Simulation summary

amorphous HfO2 with 6.7 OH per nm², reaction O-H* + HfCp(OMe)3 → O-Hf(OMe)3* + CpH (HfCp(OMe)3 = (cyclopentadienyl)trimethoxohafnium) at a full inhibitor layer of butanethiol (bound by BuSH + OH* → C4H9S* + H2O; 3.3 per nm²), 1.19 nm² cell, gas at 10 Pa by transition-state theory on ωB97M-V//r2SCAN+rVV10 (remark: not checked against measurements; one patch of a glass that a learned potential made; with estimated vibrations) -> log10 of the net rate per site in s⁻¹, ignoring competing reactions (150 °C) -17.4, log10 of the net rate per site in s⁻¹, ignoring competing reactions (250 °C) -15.5, log10 of the net rate per site in s⁻¹, ignoring competing reactions (350 °C) -14.1